First-principles data

## Pb6SSe3Te2 (Pmm2, no. 25), gold-for-lead substitution (AuPb) (site 1 of 6), substituted fraction x = 1/24
r²SCAN+SOC results
remark: doubtful: it includes the strain energy of another functional's geometry
ΔE_sub: 1.67 eV

## Au2Ag7Sn3 (Amm2, no. 38), gallium-for-tin substitution (GaSn) (next to 6 Ag and 6 Sn), substituted fraction x = 1/9
DFT (PBEsol) results
remark: doubtful
ΔE_sub: -0.37 eV

## 2H-WTe2, bismuth-for-tellurium substitution (BiTe), substituted fraction x = 1/16
r²SCAN+rVV10 results
ΔE_sub: 1.67 eV

## Sr3Ta4O12 (Im-3), Zr substituting for Sr, 1 in 6
hybrid DFT (HSE06) results
remark: doubtful
ΔE_sub: 4.47 eV

## post-perovskite CaIrO3, sulfur-for-oxygen substitution (SO) (4-fold site), substituted fraction x = 1/18
hybrid DFT (HSE06) results
ΔE_sub: 2.98 eV

## ZnP2O4H4 (Pmma, no. 51), fluorine-for-oxygen substitution (FO) (2-fold site), substituted fraction x = 1/16
r²SCAN+D3(BJ) results
ΔE_sub: 2.37 eV

## rock-salt GaTe (Fm-3m, no. 225), bismuth-for-gallium substitution (BiGa), substituted fraction x = 1/27
DFT (r2SCAN) results
remark: doubtful
ΔE_sub: 0.53 eV

## Be2SnGeAs4 (I-4), Si substituting for Ge, 1 in 4
DFT (r2SCAN) results
ΔE_sub: -0.17 eV

## MoRu2Ni2 (I4mm, no. 107), lead-for-molybdenum substitution (PbMo), substituted fraction x = 1/5
BLYP results
remark: doubtful: it includes the strain energy of another functional's geometry
ΔE_sub: 2.34 eV

## BaSr2S3 (Immm), O substituting for S (site 1 of 2), 1 in 15
r²SCAN+rVV10 results
ΔE_sub: -0.03 eV

## wolframite InTaO4, scandium-for-indium substitution (ScIn), substituted fraction x = 1/4
DFT (PBEsol) results
ΔE_sub: -4.99 eV

## rock-salt SnSe (Fm-3m, no. 225), silicon-for-selenium substitution (SiSe), substituted fraction x = 1/16
SOGGA results
remark: doubtful
ΔE_sub: 1.74 eV